First-principles data

At the r2SCAN+rVV10 level, the reaction Si-H* + VO(OiPr)3 → Si-VO(OiPr)2* + iPrOH (ligand exchange on a hydrogen-ended surface) on 2×1-reconstructed Si(100) with each dimer atom terminated by one H (1.18 nm² cell) (remark: crowded by its periodic images) shows a d(H–O) at the TS (bond formed) of 1.08 Å, a d(V–Si) at the TS (bond formed) of 3.31 Å, a d(Si–H) at the TS (bond cleaved) of 2.01 Å, a d(V–O) at the TS (bond cleaved) of 1.95 Å and a lower limit of the transition-state imaginary frequency of 294 1/cm.